| formula | case | functional | remark | result |
|---|---|---|---|---|
| clean Pd(111) surface | Si atom (in C6H18N3Si; bonded to 3 N, and to 2 Pd of the surface) of reacted SiH(NMe2)3 (split into C6H18N3Si (on Pd) and H (on Pd)), coverage 0.95 × 10¹⁴ cm⁻² | PBEsol ΔSCF on r²SCAN+rVV10 geometries | not checked against measurements; other products may be lower | core-level Si 2p3/2 binding-energy shift (relative to Si bonded to H and 3 N in gaseous SiH(NMe2)3, after adding the adsorbate-free surface's work function) 0.13 eV |
| a-InGaZnO4 with OH coverage of 6.9 nm⁻² | Si atom (bonded to 2 H and 2 N, and to O of the surface) of intact adsorbed SiH2(NEt2)2, coverage 0.43 × 10¹⁴ cm⁻² | HSE06 ΔSCF on r²SCAN+rVV10 geometries | not checked against measurements; one small patch, and a learned potential made the glass; the surface is metastable, as it has a lower form; at best metastable, as a reacted form is lower; a bond of the surface opens | core-level Si 2p3/2 binding-energy shift (relative to Si bonded to 2 H and 2 N in gaseous SiH2(NEt2)2) -0.78 eV |
| hydroxylated wurtzite ZnO(0001) (5.6 bridging OH/nm²) | Si atom (bonded to 3 H and Si) of intact adsorbed Si2H6, coverage 0.92 × 10¹⁴ cm⁻² | r²SCAN ΔSCF on r²SCAN+rVV10 geometries | not checked against measurements; the slab has an unscreened polarization field; at best metastable, as a reacted form is lower; a bond of the surface opens | core-level Si 2p3/2 binding-energy shift (relative to Si bonded to 3 H and Si in gaseous Si2H6) -3.34 eV; initial-state part of the Si 2p3/2 shift (relative to Si bonded to 3 H and Si in gaseous Si2H6) -1.65 eV; final-state (screening) part of the Si 2p3/2 shift (relative to Si bonded to 3 H and Si in gaseous Si2H6) -1.69 eV |
| pristine TiN(100) | Si atom (bonded to 4 O, and to N of the surface) of intact adsorbed Si(OEt)4, coverage 0.86 × 10¹⁴ cm⁻² | r²SCAN ΔSCF on r²SCAN+rVV10 geometries | not checked against measurements; the hole is probably overscreened in this small cell | core-level Si 2p3/2 binding-energy shift (relative to Si bonded to 4 O in gaseous Si(OEt)4, after adding the adsorbate-free surface's work function) -1.64 eV; final-state (screening) part of the Si 2p3/2 shift (relative to Si bonded to 4 O in gaseous Si(OEt)4, after adding the adsorbate-free surface's work function) -2.59 eV |